Within DFT (r2SCAN), CaCu4Sn2 [I4/mcm] is found to have a density ρ of 7.08 g/cm³, an E_hull (compound itself excluded from the hull) of 24 meV atom⁻¹, a cohesive energy per atom of 3.67 eV/atom and an electronic density of states at the Fermi level N(EF) of 0.28 per eV per atom. BiY₂CaPo₂ [P3̄m1] was studied in r²SCAN+rVV10, where its density ρ equals 7.27 g/cm³, its E_hull (compound itself excluded from the hull) equals 1 meV atom⁻¹, its cohesive energy per atom equals 4.40 eV/atom and its electronic density of states at the Fermi level N(EF) equals 0.28 per eV per atom. Within DFT (r2SCAN), TaO₄Cl [P2₁] is found to have a density ρ of 5.18 g/cm³, an E_hull (compound itself excluded from the hull) of 223 meV atom⁻¹ and a cohesive energy per atom of 5.04 eV/atom. VSrSbO₆ [P312] was studied in DFT (r2SCAN), where its density ρ equals 4.80 g/cm³ and its cohesive energy per atom equals 5.26 eV/atom. KI5O13 [P1] was studied in r²SCAN+rVV10, where its density ρ equals 4.85 g/cm³ and its cohesive energy per atom equals 2.85 eV/atom. Within r²SCAN+rVV10, MnNa₂SbCl [P4/nmm] is found to have a density ρ of 3.57 g/cm³, an E_hull (compound itself excluded from the hull) of 39 meV atom⁻¹ and a cohesive energy per atom of 3.08 eV/atom. SnPbIn₂Na₄ [Pmmm] was studied in r²SCAN+rVV10, where its density ρ equals 5.20 g/cm³, its E_hull (compound itself excluded from the hull) equals 73 meV atom⁻¹, its cohesive energy per atom equals 2.23 eV/atom and its electronic density of states at the Fermi level N(EF) equals 0.41 per eV per atom. In₄PtIrLi [P4/mmm] was studied in DFT (r2SCAN), where its density ρ equals 10.56 g/cm³, its E_hull (compound itself excluded from the hull) equals 0 meV atom⁻¹, its cohesive energy per atom equals 3.93 eV/atom and its electronic density of states at the Fermi level N(EF) equals 0.37 per eV per atom.